| Compound | Space group | Case | Method | Remark | Result | observed |
|---|---|---|---|---|---|---|
| Pb3SnTe4 | P4/mmm | - | r2SCAN+rVV10 | - | nearest neighbours (Sn–Te) 3.18 Å; nearest neighbours (Pb–Te) 3.22 Å | - |
| Al1 In2 Sb3 | I-4m2 | aluminum monovacancy, growth conditions giving the lowest defect formation energy | r2SCAN+rVV10 with HSE06 band edges | further charges may be stable | formation energy with Fermi level at valence band top (charge +1) 1.82 eV; formation energy with Fermi level at valence band top (charge 0) 2.25 eV; formation energy with Fermi level at valence band top (charge -1) 2.48 eV; formation energy with Fermi level at valence band top (charge -2) 2.76 eV; formation energy with Fermi level at valence band top (charge -3) 3.34 eV | - |
| Au1 N1 Sr6 | C2/m | - | r2SCAN+rVV10 | - | computed layer band gap 0.00 eV | - |
| Al3 La1 Ni2 | Cmcm | single copper impurity atom | r2SCAN | it replaces Ni | heat of solution at saturation 0.13 eV; change of volume 2.5 Å³ per solute atom | - |
| Fe13 Ge3 | Pm-3m | iron–germanium anti-site defect pair, charge: 0 | r2SCAN | - | energy to exchange two nearby atoms 0.02 eV | - |
| B3 BeTe | - | aluminum-for-beryllium substitution | HSE06 | - | transition level above valence band (+1/-1) 2.50 eV; transition level below conduction band (+1/-1) 0.20 eV | - |
| spinel Y₂MgSe₄ | - | magnesium-on-yttrium antisite, growth conditions giving the lowest defect formation energy | r2SCAN+rVV10 with HSE06 band edges | further charges may be stable | formation energy with Fermi level in mid gap 0.67 eV | - |
| La3CuO2S3 | Pnma | (100) surface, ending in S over LaO, from the bulk band edges | HSE06 | - | electron affinity 3.36 eV | - |
| kusachiite (Bi₂CuO₄) | - | bismuth–copper anti-site defect pair, charge: 0 | r2SCAN | - | energy to exchange two nearby atoms 2.65 eV | - |
| Ag2 Cr2 Ni1 S6(11-1) surface | C2/m | top layer S, then AgCr | r2SCAN | - | tensile surface stress averaged over directions 0.1 N/m | - |
| S2 Sc2 Se1(010) surface | Immm | top layer S2 Sc2 Se1, then S2 Sc2 Se1 | r2SCAN | - | surface energy 0.45 J/m2 | - |
| quartz (SiO₂) | P3₂21 | sodium at an interstitial site neighboring a gallium-for-silicon substitution | r2SCAN | - | binding energy (positive if they attract) (Ga_Si(0) + Na_i(+1) → Ga_Si–Na_i(+1)) 0.36 eV; binding energy (positive if they attract) (Ga_Si(-1) + Na_i(+1) → Ga_Si–Na_i(0)) 1.23 eV | - |
| Cs1 Dy1 S4 | P4/nbm | arsenic-for-sulfur substitution | r2SCAN+rVV10 with HSE06 band edges | 4f levels left out | transition level above valence band (0/-1) 0.61 eV; transition level below conduction band (0/-1) 1.39 eV | - |
| Ba2NiZn | R3m | - | r2SCAN+rVV10 | - | volume 34.6 Å³/atom | - |
| Sr₀.₂₆₇Cd₀.₇₃₃CN₂ | R-3m | random solid solution | HSE06 | - | computed band gap with spin-orbit coupling 3.79 eV | - |
| 4H-SiC | - | phosphorus-for-carbon substitution neighboring a germanium-for-silicon substitution | r2SCAN | - | binding energy (positive if they attract) (Ge_Si(0) + P_C(+1) → Ge_Si–P_C(+1)) -0.03 eV | - |
| Ir1 O4 Ta1 | I4₁md | - | r2SCAN | - | volume 11.3 Å³/atom | - |
| Sr4OCl6 | P63mc | (11-20) surface, ending in Cl (out of SrCl2) over SrCl (out of SrCl2) and Sr2OCl2, from the bulk band edges | r2SCAN+rVV10 | - | ionization energy 6.70 eV | - |
| Ca2Au2Pb | P4/mbm | (110) surface, ending in 2 Pb over Ca and, on the other side, ending in Ca over Au | r2SCAN | - | mean surface energy 0.83 J/m²; mean tensile surface stress averaged over directions 0.7 N/m | - |
| Ag10 S11 Si3 | P-1 | fluorine-for-sulfur substitution, 2i site at (0.28, 0.16, 0.61) | r2SCAN with HSE06 band edges | - | transition level above valence band (+1/-1) 1.57 eV; transition level below conduction band (+1/-1) 0.44 eV | - |
| B2 Ca1 O8 Si2(1-10) surface | P-1 | top layer 2 B, then CaO₄, from the bulk band edges | HSE06 | - | electron affinity -0.83 eV | - |
| hexagonal Li₃P(0001) surface | - | top layer Li, then LiP | r2SCAN | - | outer atoms move out from slab middle (Li) -0.11 Å | - |
| CdAs2 | I4122 | - | r2SCAN+rVV10 | - | formation energy -0.13 eV/atom | formation enthalpy -0.0605 eV/atom (tetragonal, 298 K) |
| Sc2 Te3(010) surface | Fddd | top layer Sc2 Te3, then Sc2 Te3 | r2SCAN+rVV10 | - | tensile surface stress averaged over directions 0.7 N/m | - |
| CaB₅O₈(OH)·H₂O | P2₁/c | lithium-for-calcium substitution | r2SCAN+rVV10 with HSE06 band edges | further charges may be stable | zero phonon line (electron capture at charge 0) 5.33 eV; relaxation energy (electron capture at charge 0) 3.25 eV; mean phonon energy (electron capture at charge 0) 80 meV; lower bound on the Huang Rhys factor (electron capture at charge 0) 40.6; classical barrier to nonradiative capture (electron capture at charge 0) 0.33 eV; emission peak if radiative (electron capture at charge 0) 2.08 eV | - |
| Hf1 O1 S1(111) surface | P2₁3 | top layer 3 S, then 3 Hf, from the bulk band edges | HSE06 | - | ionization energy 7.66 eV | - |
| rhombohedral YOF | R-3m | interstitial Y, in the growth that favours it most | r2SCAN with HSE06 band edges | further charges may be stable | formation energy with Fermi level in mid gap 1.01 eV | - |
| Au3 Mg1 Pd4(101) surface | I4/mmm | top layer half a plane of Au, then Pd and Mg | r2SCAN | - | work function 4.70 eV | - |
| Ga1 O4 V1 | Cmcm | - | r2SCAN | - | computed band gap 3.56 eV | - |
| P14 Sr3 | P2₁/c | - | r2SCAN | - | formation energy -0.57 eV/atom | - |
| chalcopyrite In₀.₅Ga₀.₅As | - | gallium monovacancy | r2SCAN+rVV10 with HSE06 band edges | - | transition level above valence band (-2/-3) 0.71 eV; transition level below conduction band (-2/-3) 0.15 eV | - |
| Ba1 O8 Te1 V2 | P2₁/c | oxygen monovacancy, at (0.37, 0.54, 0.95) on a 4e lattice site | r2SCAN with HSE06 band edges | further charges may be stable | transition level above valence band (+2/+1) 2.38 eV; transition level below conduction band (+2/+1) 1.50 eV | - |